PbTiF6 [Fm-3m] / r2SCAN+U / calculated minimum direct energy gap: 4.31 eV
gallium(III) fluoride (GaF3) [R-3c] / r2SCAN+rVV10 / net spin moment: 0.00 μB/atom